Calculated properties

PBEsol gives a rhodium atom occupying a vanadium lattice site (Rh(V)) in D022 VAl3 (I4/mmm, tetragonal) (1 of 9 replaced) a substitutional energy of -0.6 eV.
rVV10 predicts that neutral hafnium on the tellurium site (Hf(Te)) in Hf3ZrSe6Te2 (P2/m, monoclinic) (pure-element reservoirs, 24-atom supercell) has a ΔE_f of 3.1 eV.